pristine Ge(100) in the p(2×2) asymmetric-dimer structure, band of the antisymmetric C-H stretch of CH3 bonded to N (the higher in wavenumber of 2 such; 6 modes per cell) at the reacting site after the step Hf(NEtMe)4 → Hf(NEtMe)3* + NEtMe*, cell area 1.3 nm² by r²SCAN+rVV10 (remark: the product may have lower forms) → mean harmonic wavenumber weighted by IR intensity 3054 cm-1, Morse-estimated fundamental ν01 2920 cm-1, harmonic freq. (deuterated, H → D) 2260 cm-1
hydroxylated m-HfO₂(001) with 7.6 bridging OH/nm², band of the Mo-O stretch of O bonded to Mo (one mode per cell) at the reacting site before the step O-H* + O-MoO2Cl* → (O)2MoO2* + HCl (earlier: MoO2Cl2 binds at O-H and loses Cl as HCl), cell area 1.1 nm² by PBEsol (remark: such values missed their lab check in r2SCAN+rVV10) → vibrational frequency in the harmonic approximation 977 cm-1